Computed values

1. Mg2Rh5Si2As (P4/mbm, No. 127): r2SCAN plasma frequency 3.31 eV, rms Fermi velocity 5.55 ×10⁵ m/s, resistivity times mean free path 26.4 ×10⁻¹⁶ Ω m², lowest plasma frequency 2.20 eV, highest plasma frequency 4.83 eV, resistivity times mean free path along best axis 12.9 ×10⁻¹⁶ Ω m²
2. SrFeCoSi2 (strontium iron cobalt silicide) (I-4m2, No. 119): r2SCAN mean spins with what they induce (Fe) 1.17 μB, mean spins with what they induce (Co) 0.54 μB